Calculated properties

Calculations on F6Fe2Rb (space group P42/mmc) (transition: Néel) with r2SCAN+U fit to orders, mean field yield a T_N^MF (total-energy mapping) of 311 K.